DFT results

Calculations on the reaction 1/2 I2(g) → I(surface) on I-covered Ge(100) at 9.4 I atoms/nm², starting from the clean p(2×2) buckled-dimer surface (periodic surface cell, 1.28 nm² in area) with rev-vdW-DF2//r2SCAN+rVV10 (remark: r2SCAN+rVV10 missed its lab check on metals; a rebuilt layer, which a real surface needn't reach) yield a mean reaction energy (from zero up to this coverage) of -1.05 eV and a mean reaction energy (from 7.8 per nm² up to this coverage) of -0.51 eV.
Calculations on the reaction O(surface) + 2 HCl(g) → 2 Cl(surface) + H2O(g) on SiO2(0001) (α-quartz, initially bare, Si-O-Si terminated) after O → 2 Cl substitution at 0.7 sites/nm² (periodic surface cell, 1.44 nm² in area) with HSE06//r2SCAN+rVV10 (remark: not checked against measurements; a rebuilt layer, which a real surface needn't reach) yield a mean reaction energy (from zero up to this coverage) of -0.08 eV.
Calculations on the reaction N(surface) + 3 HF(g) → 3 F(surface) + NH3(g) on restructured amorphous Si3N4 surface with F and NH, F-substituted at 2.6 N per nm² (3 F per N) (periodic surface cell, 1.16 nm² in area) with RPBE//r2SCAN+rVV10 (remark: not checked against measurements; a rebuilt layer, which a real surface needn't reach; its edge-sharing tetrahedra may be unusually reactive; one patch of a glass that a learned potential made) yield a mean reaction energy (from 1.7 per nm² up to this coverage) of -2.14 eV.
Calculations on the reaction HCl(g) → HCl(surface, split or whole) on slab of GaN(0001) passivated with NH2 on ¾ of its uppermost Ga atoms and NH3 on the remaining ¼, at an added HCl coverage of 7.6 per nm² (periodic surface cell, 1.05 nm² in area) with r2SCAN+rVV10 (remark: not checked against measurements; a rebuilt layer, which a real surface needn't reach; the polar slab has an unscreened field) yield a mean reaction energy (from zero up to this coverage) of -1.53 eV and a mean reaction energy (from 5.7 per nm² up to this coverage) of -1.28 eV.
Calculations on the reaction O(surface) + H2S(g) → S(surface) + H2O(g) on initially bare amorphous Al2O3, after replacing 7.2 O per nm² by S (1.11 nm² cell) with HSE06//r2SCAN+rVV10 (remark: not checked against measurements; a rebuilt layer, which a real surface needn't reach; one patch of a glass that a learned potential made) yield a mean reaction energy (from zero up to this coverage) of 0.58 eV and a mean reaction energy (from 5.4 per nm² up to this coverage) of 0.75 eV.
With RPBE//r2SCAN+rVV10, we obtain for the reaction 1/2 N2(g) → N(surface) on Nb(110) slab, initially bare, with N surface coverage of 19.6 atoms per square nanometre (periodic surface cell, 0.92 nm² in area) (remark: r2SCAN+rVV10 missed its lab check) a mean reaction energy (from zero up to this coverage) of -1.94 eV and a mean reaction energy (from 13.0 per nm² up to this coverage) of -1.69 eV.
With rev-vdW-DF2//r2SCAN+rVV10, we obtain for the reaction I(g) → I(surface) on Au(100) slab, initially bare, with I surface coverage of 0.7 atoms per square nanometre (periodic surface cell, 1.34 nm² in area) (remark: r2SCAN+rVV10 missed its lab check) a mean reaction energy (from zero up to this coverage) of -2.39 eV.
Calculations on the reaction 1/2 S2(g) → S(surface) on Rh(100) slab, initially bare, with S surface coverage of 3.5 atoms per square nanometre (periodic surface cell, 1.15 nm² in area) with RPBE//r2SCAN+rVV10 (remark: r2SCAN+rVV10 missed its lab check) yield a mean reaction energy (from zero up to this coverage) of -3.10 eV and a mean reaction energy (from 0.9 per nm² up to this coverage) of -3.10 eV.
Calculations on the reaction 1/2 F2(g) → F(surface) on TiSi2(C54)(001), rearranged from the bare surface, at 3.8 adsorbed F per nm² (periodic surface cell, 1.57 nm² in area) with RPBE//r2SCAN+rVV10 (remark: not checked against measurements; a rebuilt layer, which a real surface needn't reach) yield a mean reaction energy (from zero up to this coverage) of -4.20 eV and a mean reaction energy (from 0.6 per nm² up to this coverage) of -4.25 eV.